amorphous multicomponent oxide with In, Ga and Zn cations in a mole ratio of 2:1:3, O atom (bonded to 1 In, 1 Ga and 2 Zn; to 1 Ga and 2 Zn without the defect; 2.61 Å from the defect) at two interstitial H from a split H2 (charge 0; as one H on metal and a hydroxyl; the metals nearest to either H are Zn at 1.7 Å, Zn at 1.8 Å, Zn at 2.2 Å, In at 2.6 Å and In at 2.8 Å) | HSE06 on r2SCAN geometries (remark: such values missed their lab check; a learned potential made the glass) | nuclear quadrupole coupling constant C_Q of ¹⁷O -1.93 MHz
amorphous In-Zn-O with In:Zn = 5:1, O atom (bonded to 3 In; 3.19 Å from the defect) at interstitial H (charge -1; as H on metal; nearest metals In at 1.9 Å, In at 2.0 Å, In at 2.9 Å, In at 3.1 Å and In at 3.3 Å) | LAK on r2SCAN geometries (remark: such values missed their lab check; a learned potential made the glass; usually not the lowest form at this charge; includes a lasting rearrangement of the glass) | nuclear quadrupole coupling constant C_Q of ¹⁷O 4.76 MHz
amorphous In-Ga oxide (In:Ga = 1:2), O atom (bonded to 1 In and 3 Ga; 2.80 Å from the defect) at interstitial H (charge -1; as H on metal; nearest metals Ga at 1.7 Å, In at 2.1 Å, Ga at 2.5 Å, Ga at 3.1 Å and Ga at 3.4 Å) | HSE06 on r2SCAN geometries (remark: such values missed their lab check; a learned potential made the glass; usually not the lowest form at this charge) | nuclear quadrupole coupling constant C_Q of ¹⁷O 1.41 MHz
amorphous multicomponent oxide with In, Ga and Zn cations in a mole ratio of 1:2:1, O atom (bonded to 1 In, 2 Ga and 1 Zn at 1.90 to 2.39 Å), sample 6, generated by quenching, no defect introduced | r²SCAN (remark: such values missed their lab check; a learned potential made the glass) | nuclear quadrupole coupling constant C_Q of ¹⁷O 2.50 MHz | EFG asymmetry parameter η 0.67
amorphous In-Zn-O with In:Zn = 1:5, O atom (bonded to 1 In and 3 Zn; 2.70 Å from the defect) at an O vacancy (charge +2; the missing O was bonded to 4 Zn; nearest metals Zn at 2.1 Å, Zn at 2.4 Å, Zn at 2.5 Å, Zn at 3.1 Å and Zn at 3.2 Å) | r²SCAN (remark: such values missed their lab check; a learned potential made the glass; includes a lasting rearrangement of the glass) | nuclear quadrupole coupling constant C_Q of ¹⁷O 3.08 MHz | EFG asymmetry parameter η 0.34
amorphous multicomponent oxide with In, Ga and Zn cations in a mole ratio of 2:3:1, O atom (bonded to 1 In and 2 Ga at 1.83 to 2.00 Å), sample 4, generated by quenching, no defect introduced | r²SCAN (remark: such values missed their lab check; a learned potential made the glass) | nuclear quadrupole coupling constant C_Q of ¹⁷O 6.08 MHz | EFG asymmetry parameter η 0.27
amorphous InGaZnO4 (cooled at 3 K/ps), O atom (bonded to 1 In, 1 Ga and 1 Zn; 2.68 Å from the defect) at interstitial H (charge +1; as a hydroxyl; nearest metals Ga at 2.2 Å, Zn at 2.4 Å, Zn at 2.4 Å, Zn at 2.5 Å and In at 2.7 Å) | r²SCAN (remark: such values missed their lab check; a learned potential made the glass) | nuclear quadrupole coupling constant C_Q of ¹⁷O 4.70 MHz | EFG asymmetry parameter η 0.61
amorphous Ga-Zn-O with Ga:Zn = 5:1, O atom (bonded to 3 Ga; 3.17 Å from the defect) at interstitial H (charge -1; as H on metal; nearest metals Ga at 1.7 Å, Zn at 1.7 Å, Ga at 3.0 Å, Ga at 3.1 Å and Ga at 3.2 Å) | HSE06 on r2SCAN geometries (remark: such values missed their lab check; a learned potential made the glass; usually not the lowest form at this charge; includes a lasting rearrangement of the glass) | nuclear quadrupole coupling constant C_Q of ¹⁷O 5.10 MHz
amorphous In-Zn-O with In:Zn = 1:3, O atom (bonded to 2 In and 2 Zn; 3.21 Å from the defect) at an O vacancy with one H 2.2 Å away (charge -1; as H on metal; the missing O was bonded to 1 In and 3 Zn; the metals nearest to the vacant site are Zn at 1.6 Å, In at 1.9 Å, Zn at 2.1 Å, Zn at 2.2 Å and Zn at 3.2 Å) | r²SCAN (remark: such values missed their lab check; a learned potential made the glass; the structure isn't a minimum in HSE06; it may ionize in a larger cell; metals trap two of the electrons, and in HSE06 such forms are almost never as stable as charge +1) | nuclear quadrupole coupling constant C_Q of ¹⁷O -3.01 MHz | EFG asymmetry parameter η 0.56
amorphous multicomponent oxide with In, Ga and Zn cations in a mole ratio of 3:2:1, O atom (bonded to 3 In and 1 Ga; 3.69 Å from the defect) at interstitial H (charge +1; as a hydroxyl; nearest metals In at 2.4 Å, In at 2.6 Å, Ga at 3.0 Å, In at 3.1 Å and In at 3.3 Å) | HSE06 on r2SCAN geometries (remark: such values missed their lab check; a learned potential made the glass) | nuclear quadrupole coupling constant C_Q of ¹⁷O 2.61 MHz
amorphous multicomponent oxide with In, Ga and Zn cations in a mole ratio of 1:4:1, O atom (bonded to 2 Ga and 1 Zn; 3.75 Å from the defect) at an O vacancy holding two H (charge 0; as two H on metals; the missing O was bonded to 1 In, 1 Ga and 2 Zn; nearest metals Zn at 1.9 Å, Zn at 2.0 Å, In at 2.2 Å, Ga at 2.3 Å and Ga at 3.6 Å) | HSE06 on r2SCAN geometries (remark: such values missed their lab check; a learned potential made the glass; includes a lasting rearrangement of the glass) | nuclear quadrupole coupling constant C_Q of ¹⁷O 4.94 MHz
Ga₂O₃ in the amorphous state, O atom (bonded to 3 Ga; 2.55 Å from the defect) at an O vacancy holding one H (charge -1; as H on metal; the missing O was bonded to 3 Ga; nearest metals Ga at 1.5 Å, Ga at 1.8 Å, Ga at 2.2 Å, Ga at 3.3 Å and Ga at 3.4 Å) | HSE06 on r2SCAN geometries (remark: such values missed their lab check; a learned potential made the glass; metals trap two of the electrons) | nuclear quadrupole coupling constant C_Q of ¹⁷O 4.64 MHz